Formula; Symmetry; Case; Functional; Remark; Result
Al3Ga5As7Sb; Pm; -; r²SCAN; -; hole mass (harmonic mean over directions) 0.200 m_e
La2AsSe (110); P4/mmm; slab thickness = 6.1 Å; optB88-vdW; -; density of states within about 0.2 eV of the Fermi level 0.460 states/eV per atom
ZrPtGe; P6_3mc; Sn-for-Ge substitution (Sn_Ge), on 1 of 12 sublattice sites; SCAN+rVV10; doubtful: it includes the strain energy of another functional's geometry; substitution energy 0.54 eV
CdSnAsSb; Cm; -; sX-LDA; -; theoretical band gap 0.00 eV
Pt7Ni2; -; (11-20) film, about 7 Å thick ({211} on the underlying cubic axes); HSE06; -; theoretical band gap 0.00 eV
Ca3TeO6; P21/c; As substituting for O (site 2 of 3), 1 in 24; HSE06; -; "theoretical widest gap near the Fermi level 1.935 eV; theoretical gap between filled and empty levels 1.580 eV; net spin moment of the cell 1 μB; largest spin moment on one atom 0.427 μB"
Sc8Se3S4; C2/m; -; r²SCAN+SOC; -; density of states within about 0.4 eV of the Fermi level 0.514 states/eV per atom
RhAg3Zn4; P4/mmm; -; HSE06; -; density of states within about 0.2 eV of the Fermi level 0.211 states/eV per atom
YTe2 (100); P4/nmm; slab thickness = 6.6 Å; HSE06; -; theoretical band gap 0.00 eV
MgCuP (10-10); P-62m; slab thickness = 10.9 Å; r²SCAN+rVV10; -; density of states within about 0.2 eV of the Fermi level 0.091 states/eV per atom
Si8Ge5Sn3; P1; neutral Si vacancy (V_Si) (site 3 of 8), 32-atom supercell; r²SCAN; -; density of states within about 0.4 eV of the Fermi level 0.160 states/eV per atom
NbMoN; P3m1; Pb-for-Nb substitution (Pb_Nb), on 1 of 9 sublattice sites; r²SCAN; -; "lattice constant a 3.085 Å; lattice constant c 4.819 Å; mean distance from the doped site to its 3 nearest neighbours 2.649 Å; change in volume per atom 2.144 %"
MgZnSnHgTe4; C2; -; PET-OMAD-S (machine-learned potential); -; volume 35.0 Å³/atom
InGa3AlP5; Cm; -; LDA; -; mean electron mass 0.11 m_e
BaCa (100); P4/nmm; slab thickness = 7.0 Å; r²SCAN; -; "mean distance to the nearest neighbour 4.039 Å; distance between the film's outermost nuclei 5.187 Å; shortest distance between two atoms 3.931 Å"
RuRh2Pd (11-20); R-3m; slab thickness = 4.0 Å; GGA-PBEsol; -; density of states within about 0.2 eV of the Fermi level 1.837 states/eV per atom
Rh2PtIn (100); I4/mmm; slab thickness = 4.0 Å; HSE06; -; density of states within about 0.2 eV of the Fermi level 0.919 states/eV per atom
SrO4Cl2; Ccce; sheet, number of layers: 1; vdW-DF3-opt2; -; mean electron mass 0.86 m_e
Cu4ZnGe; P-1; -; r²SCAN; -; density of states within about 0.4 eV of the Fermi level 0.256 states/eV per atom
tetradymite-type Bi2Te2Se; R-3m; Mg substituting for Bi, 1 in 14; r²SCAN+D3(BJ); -; substitution energy -0.86 eV
Sr3RuFe2O9; P-3m1; -; r²SCAN; -; "lattice constant a 5.493 Å; lattice constant c 6.744 Å"
NaZnAsO4; I-4; -; LDA; doubtful; hole mass (harmonic mean over directions) 2.992 m_e
Sc4AlAs3Se3; Pmm2; -; r²SCAN; -; bulk modulus 35 GPa
BeHgS2 (100); Pna2_1; slab thickness = 6.4 Å; HSE12s; -; theoretical smallest direct gap 3.072 eV